DFT results

Calculations on LaHfTa5Mo3 (Cmcm) with DFT-r2SCAN yield a density of 12.96 g/cm³, an energy above competing phases of 53 meV/atom, a cohesive energy of 6.78 eV/atom and a states at Fermi level of 0.90 per eV per atom.

With DFT-HSE06, we obtain for SnTa$_{2}$O$_{6}$ (C2/c, no. 15) a calculated band gap of 3.06 eV.

Calculations on GaAs, doped with 10^17.3 cm⁻³ Mg, grown at 770 °C with anion share 0.37 and 10^−4 bar of hydrogen, annealed at 600 °C with HSE (33% exact exchange) defect energies in mass action (remark: in holes, at the solubility limit) yield a log10 of the doping limit per cm³ of 18.55.

With DFT-r2SCAN, we obtain for Ag$_{3}$Bi$_{5}$Br$_{12}$ (R3, no. 146) a volume of 36.0 Å³ per atom.